First-principles data

compound & space group & theory & calculated E$_{g}$ [eV] \\
\hline
MgIn$_{2}$SnAs$_{4}$ & I$\bar{4}$2m, no. 121 & DD-r2SCANH with spin-orbit coupling & 0.9 \\
Y$_{3}$InTe$_{2}$ & Immm, no. 71 & HSE & 0.0 \\